First-principles data

Within AM05, Ta2Sn in P63/mmc (using the Ta2Ga cell parameters) is found to have a DOS near E_F (about ±0.2 eV) of 0.751 states/eV per atom.

Within DFT (LDA), CaIn2 in P63/mmc (-2.4% biaxial strain in the (0001) plane) is found to have a DOS near E_F (about ±0.2 eV) of 0.162 states/eV per atom, a total energy per atom referenced to zero strain of 13.38 meV per atom and a direction-averaged in-plane stress σ_ip (positive for tension) of -3.764 GPa.

Within DFT-PBEsol, KTiPBr2 in P-6m2 (using the KHfPBr2 cell parameters) is found to have a DOS near E_F (about ±0.2 eV) of 0.279 states/eV per atom, an arithmetic mean of the Voigt and Reuss shear moduli of 8.53 GPa, an aggregate Young's modulus Y (VRH) of 23.11 GPa, a c11 of 36.14 GPa, a c12 of 31.83 GPa and a c13 of 10.83 GPa.

Within DFT-PBEsol, Ti2V2Si3Ge in Pmm2 ([001] axis strained uniaxially by -1.5%) is found to have a DOS near E_F (about ±0.2 eV) of 0.637 states/eV per atom, a total energy per atom referenced to zero strain of 1.643 meV per atom and a uniaxial normal stress (compression negative) of -2.497 GPa.

GePb2C2 in R3m was studied in DFT (LDA), where its DOS near E_F (about ±0.2 eV) equals 0.386 states/eV per atom.

Within WC, beta′-AgMg is found to have a DOS near E_F (about ±0.2 eV) of 0.286 states/eV per atom and a mean Fermi speed of 12.88 10⁵ m/s.

Within DFT (LDA), Ba6ZrSnO2 in P4/mmm ([001] axis strained uniaxially by +3%) is found to have a DOS near E_F (about ±0.2 eV) of 1.170 states/eV per atom, a total energy per atom referenced to zero strain of 3.827 meV per atom and a uniaxial normal stress (compression negative) of 1.404 GPa.

Within DFT-r2SCAN, hcp Lu is found to have a DOS near E_F (about ±0.2 eV) of 1.691 states/eV per atom and a mean Fermi speed of 2.944 10⁵ m/s.

Within DFT-PBEsol, B2 NiMn in Pm-3m (using the NiZn cell parameters) is found to have a DOS near E_F (about ±0.2 eV) of 0.815 states/eV per atom, a mean Fermi speed of 3.361 10⁵ m/s, a spin polarization around the Fermi energy of -57.38 % and a largest single-site spin moment (m_max) of 3.279 Bohr magnetons.

TiNiSi4 in R-3m was studied in DFT (LDA), where its DOS near E_F (about ±0.2 eV) equals 0.336 states/eV per atom.

Within DFT (LDA), VSnSe4 in P-3m1 is found to have a DOS near E_F (about ±0.2 eV) of 0.461 states/eV per atom, a spin polarization around the Fermi energy of 63.49 % and a largest single-site spin moment (m_max) of 1.176 Bohr magnetons.

Within DFT-PBE, a sheet of VWS2Se2 (on the lattice of NbWS2Se2) is found to have a DOS near E_F (about ±0.2 eV) of 0.554 states/eV per atom.